{"compound": "an adatom of Al on free-standing monolayer arsenene (buckled honeycomb)", "method": "rev-vdW-DF2", "remark": "depends on the cell's size; not checked against measurements", "binding energy of the free neutral atom to the sheet (positive if bound) [eV]": 1.52}
{"compound": "AlN", "system": "Os incorporated on the Al sublattice, charge +2, spin 1/2, about Cs symmetry, nucleus: Al with 4 N at 1.86 to 1.95 Å, 3.24 Å from the atom with the most spin, mean of 2 alike", "method": "r2SCAN on HSE06 geometries", "²⁷Al quadrupolar coupling constant [MHz]": 6.75, "N↑ − N↓ in the atom's Voronoi cell [electrons]": 0.004}
{"compound": "zircon-type HfSiO4", "system": "pair made of Ti incorporated on the Hf sublattice and P incorporated on the Si sublattice, charge -2, spin 1/2, about C1 symmetry, nucleus: O with 1 Si at 1.62 Å, 1 Ti at 2.11 Å and 1 Hf at 2.21 Å, 2.11 Å from the atom with the most spin", "method": "HSE06", "¹⁷O isotropic hyperfine coupling constant [MHz]": 5.14, "anisotropic part b of the ¹⁷O hyperfine interaction (A∥ = a_iso + 2b) [MHz]": -1.05, "N↑ − N↓ in the atom's Voronoi cell [electrons]": 0.013, "s-projected spin magnetization within the atom's PAW sphere [electrons]": -0.001, "net p-electron spin within the atom's projector augmented-wave sphere [electrons]": -0.002}
{"compound": "H adatom on Ru(0001) with a preadsorbed N,N′-dimethylacetamidinate coverage of 3.1 nm⁻²", "system": "1.59 nm² cell, Me-amd: N,N'-dimethylacetamidinate", "method": "rev-vdW-DF2", "remark": "this method missed its lab check on clean surfaces; the clean surface's cell may differ in width", "ΔΔE_ads vs. clean surface (positive = weaker binding) [eV]": 0.04}
{"compound": "amorphous indium gallium oxide with an atomic In:Ga ratio of 3:1", "system": "In atom (bonded to 6 O; 3.18 Å from the defect) at interstitial H (charge -1; as a hydroxyl; nearest metals In at 2.5 Å, In at 2.5 Å, In at 2.6 Å, In at 2.8 Å and In at 3.2 Å)", "method": "r2SCAN", "remark": "not checked against measurements; a learned potential made the glass; metals trap two of the electrons, and in HSE06 such forms are almost never as stable as charge +1; includes a lasting rearrangement of the glass; without the cell's charged background, about 0.2 eV higher per unit of positive charge; with the core hole its sign may differ", "ΔE_B(In 1s, initial state) with respect to the pristine-film In average [eV]": -0.74, "defect-induced initial-state shift in the In 1s binding energy of the same atom [eV]": -0.16}
{"compound": "N2O* dissociation to NO* + N* on C6H6/Mo(110) with 1.7 C6H6 species/nm²", "system": "A = 1.75 nm²", "method": "optB88-vdW//rev-vdW-DF2", "remark": "the same calculation in rev-vdW-DF2 missed its lab check on clean surfaces' barriers; the barrier may be too high, as the path starts above the reactants' lowest state; the layer rearranges into a higher form than its reference, and a lower one may exist; a lower path, on which other bonds change too, may exist", "E_TS − E(separately adsorbed products) [eV]": 2.95, "apparent activation barrier, referenced to the gas-phase reactant [eV]": -2.27}
{"compound": "HF-treated TiO2 anatase (001) (bare before treatment, 1.6 HF/nm² adsorbed)", "system": "reaction HF(g) → HF(surface, split or whole), cell area 1.28 nm²", "method": "r2SCAN+rVV10", "remark": "not checked against measurements; a rebuilt layer, which a real surface needn't reach; the starting surface has a lower form", "mean differential reaction energy over the coverage step from 0.8 per nm² to this coverage [eV]": -2.57}
{"compound": "CH3* on Cl-precovered Ni-terminated δ-Ni2Si(100) (cell axes ordered b < a < c, 5.7 Cl per nm²)", "system": "A = 1.05 nm²", "method": "optB88-vdW//rev-vdW-DF2", "remark": "the same calculation in rev-vdW-DF2 missed its lab check on clean surfaces", "chemisorption or physisorption energy (negative if bound) [eV]": -2.16, "ΔΔE_ads vs. clean surface (positive = weaker binding) [eV]": -0.05}